{"compound": "ordered AlAs0.5P0.5", "space_group": "P-4m2", "method": "PBE", "density [g/cm³]": 2.997, "mean distance to the nearest neighbour [Å]": 2.425, "lattice constant a [Å]": 3.972, "lattice constant c [Å]": 11.23, "mean distance from Al to its 4 nearest neighbours [Å]": 2.432}
{"compound": "TiGeO4", "space_group": "I-4m2", "system": "1:1 superlattice", "method": "PBEsol", "density [g/cm³]": 4.617, "mean distance to the nearest neighbour [Å]": 1.902, "lattice constant a [Å]": 3.701, "lattice constant c [Å]": 9.688, "mean distance from Ge to its 6 nearest neighbours [Å]": 1.898, "mean distance from Ti to its 6 nearest neighbours [Å]": 1.950}
{"compound": "Ta2AgLiO6", "space_group": "R-3", "system": "2:2 superlattice", "method": "PBEsol", "density [g/cm³]": 8.372, "mean distance to the nearest neighbour [Å]": 2.023, "lattice constant a [Å]": 5.339, "lattice constant c [Å]": 27.61, "mean distance from Ag to its 3 nearest neighbours [Å]": 2.284, "mean distance from Li to its 3 nearest neighbours [Å]": 2.124}
{"compound": "ordered Ga0.5Al0.5As0.5P0.5", "space_group": "Pm", "system": "3:3 superlattice", "method": "PBEsol", "density [g/cm³]": 3.916, "mean distance to the nearest neighbour [Å]": 2.390, "lattice constant a [Å]": 6.454, "lattice constant b [Å]": 11.78, "lattice constant c [Å]": 6.780, "β of the conventional cell [°]": 90.01}
{"compound": "Cu3PtNiCo", "space_group": "P3m1", "system": "2:2 superlattice", "method": "PBEsol", "density [g/cm³]": 11.71, "mean distance to the nearest neighbour [Å]": 2.491, "lattice constant a [Å]": 2.583, "lattice constant c [Å]": 24.70, "mean distance from Ni to its 12 nearest neighbours [Å]": 2.524, "mean distance from Pt to its 12 nearest neighbours [Å]": 2.622}
{"compound": "ordered Sn0.5Ge0.5Se0.5S0.5", "space_group": "Pm", "system": "2:2 superlattice", "method": "rev-vdW-DF2", "density [g/cm³]": 5.191, "mean distance to the nearest neighbour [Å]": 2.592, "lattice constant a [Å]": 4.428, "lattice constant b [Å]": 3.935, "lattice constant c [Å]": 11.10, "β of the conventional cell [°]": 90.17}
{"compound": "ordered Ru2ZnSn0.5Ge0.5", "space_group": "P4/mmm", "system": "1:1 superlattice", "method": "r2SCAN", "density [g/cm³]": 10.61, "mean distance to the nearest neighbour [Å]": 2.620, "lattice constant a [Å]": 3.063, "lattice constant c [Å]": 12.12, "mean distance from Ge to its 8 nearest neighbours [Å]": 2.579, "mean distance from Sn to its 8 nearest neighbours [Å]": 2.710}
{"compound": "Ga2InScO6", "space_group": "R3", "system": "2:2 superlattice", "method": "PBEsol", "density [g/cm³]": 6.053, "mean distance to the nearest neighbour [Å]": 1.970, "lattice constant a [Å]": 5.222, "lattice constant c [Å]": 27.55, "mean distance from In to its 6 nearest neighbours [Å]": 2.176, "mean distance from Sc to its 6 nearest neighbours [Å]": 2.123}
{"compound": "Co2IrPdSi4", "space_group": "Pm", "system": "2:2 superlattice", "method": "PBE", "density [g/cm³]": 8.323, "mean distance to the nearest neighbour [Å]": 2.313, "lattice constant a [Å]": 6.105, "lattice constant b [Å]": 3.210, "lattice constant c [Å]": 10.77, "β of the conventional cell [°]": 90.00}
{"compound": "ordered TiTa0.5Nb0.5SiGe", "space_group": "Pmm2", "system": "1:1 superlattice", "method": "PBE", "density [g/cm³]": 7.351, "mean distance to the nearest neighbour [Å]": 2.699, "lattice constant a [Å]": 2.968, "lattice constant b [Å]": 8.421, "lattice constant c [Å]": 5.160, "mean distance from Ta to its 12 nearest neighbours [Å]": 2.856}
{"compound": "ordered Mg0.5Cd0.5O", "space_group": "P-4m2", "method": "PBEsol", "density [g/cm³]": 5.027, "mean distance to the nearest neighbour [Å]": 2.038, "lattice constant a [Å]": 3.383, "lattice constant c [Å]": 4.870, "mean distance from Cd to its 4 nearest neighbours [Å]": 2.192}
{"compound": "ordered NiGe0.5Si0.5", "space_group": "Pmc2_1", "method": "PBE", "density [g/cm³]": 6.974, "mean distance to the nearest neighbour [Å]": 2.319, "lattice constant a [Å]": 3.409, "lattice constant b [Å]": 5.742, "lattice constant c [Å]": 5.306, "mean distance from Ni to its 6 nearest neighbours [Å]": 2.401}